Simulation summary

Q: What does r2SCAN+rVV10 give for a neutral Ti vacancy defect (VTi) (site 3 of 3) in orthorhombic Ti3Pd4Al intermetallic (Pmma) (32-atom host supercell, chemical potentials taken from the elemental phases) (remark: doubtful: it includes the strain energy of another functional's geometry)?
A: The E_form is 1.42 eV.

Task: estimate the PBEsol result for a neutral Be vacancy (10-fold site) in Be12Mo (I4/mmm) (52-atom cell, Mo-rich).
Answer: E_form 1.57 eV

Task: estimate the GAM result for a neutral Pt vacancy defect (VPt) (site 3 of 3) in orthorhombic lanthanum platinum aluminum silicide La2Pt4AlSi3 (C222) (30-atom host supercell, chemical potentials taken from the elemental phases) (remark: doubtful: it includes the strain energy of another functional's geometry).
Answer: E_form 3.42 eV

Q: What does HSE06 give for a neutral O vacancy defect (VO) (site 4 of 4) in monoclinic ordered Mg0.625Zn0.375O (P2/m) (32-atom host supercell, chemical potentials taken from the elemental phases) (remark: doubtful: it includes the strain energy of another functional's geometry)?
A: The E_form is 5.84 eV.

Q: What does SevenNet-l3i5 (machine-learned potential) give for a neutral N vacancy (next to 5 Ti and 1 V) in ZrTi6VN4 (Amm2) (24-atom cell, from the pure elements)?
A: The E_form is 4.47 eV.

Task: estimate the PET-OMAD-S (machine-learned potential) result for a neutral Au vacancy in Ti6PtAu (Pm-3) (32-atom cell, from the pure elements).
Answer: E_form 4.08 eV

Task: estimate the r2SCAN+D3(BJ)-ATM result for a neutral Nb vacancy defect (VNb) (site 5 of 7) in orthorhombic Nb13Rh3 intermetallic (Amm2) (supercell of 32 atoms, under niobium-rich conditions) (remark: doubtful: it includes the strain energy of another functional's geometry).
Answer: E_form 3.42 eV

Task: estimate the PET-OMAD-S (machine-learned potential) result for a neutral Rh vacancy defect (VRh) in trigonal Mg4Rh2Ag3 intermetallic (P-3m1) (36-atom host supercell, chemical potentials taken from the elemental phases).
Answer: E_form 0.85 eV

Q: What does r2SCAN+SOC give for a neutral Pt vacancy defect (VPt) (next to 6 Mg and 6 Pt) in tetragonal MgPt2 intermetallic (I4_1/amd) (supercell of 24 atoms, under magnesium-rich conditions) (remark: doubtful: it includes the strain energy of another functional's geometry)?
A: The E_form is 1.10 eV.

Task: estimate the HSE06 result for a neutral Ag vacancy (site 1 of 5) in Ag12Zn3Ga (P4/mmm) (32-atom cell, from the pure elements) (remark: doubtful: it includes the strain energy of another functional's geometry).
Answer: E_form 0.58 eV

Q: What does r2SCAN+rVV10 give for a neutral Sr vacancy defect (VSr) in monoclinic strontium scandium niobium oxide Sr2ScNbO6 (C2/m) (30-atom host supercell, chemical potentials taken from the elemental phases) (remark: doubtful: it includes the strain energy of another functional's geometry)?
A: The E_form is 9.97 eV.

Task: estimate the LDA result for a neutral Mg vacancy (site 1 of 3) in Mg6CrMnO8 (P4/mmm) (32-atom cell, from the pure elements) (remark: doubtful: it includes the strain energy of another functional's geometry).
Answer: E_form -1.45 eV

Q: What does LDA give for a neutral Ca vacancy defect (VCa) in tetragonal Ca2Zn7Al intermetallic (P-4m2) (30-atom host supercell, chemical potentials taken from the elemental phases) (remark: doubtful: it includes the strain energy of another functional's geometry)?
A: The E_form is 3.33 eV.

Q: What does PBEsol give for a neutral Na vacancy in Na2RuF6 (P-31m) (27-atom cell, from the pure elements)?
A: The E_form is 3.16 eV.

Q: What does r²SCAN give for a neutral Sn self-interstitial (Sn(i)) in monoclinic Mg6Sn5Bi intermetallic (C2/m) (24-atom host supercell, chemical potentials taken from the elemental phases)?
A: The E_form is 1.55 eV.

Task: estimate the r2SCAN+D3(BJ)-ATM result for a neutral Ag vacancy defect (VAg) (site 1 of 2) in triclinic SrAg2SnS3Se (P1) (32-atom host supercell, chemical potentials taken from the elemental phases).
Answer: E_form 0.30 eV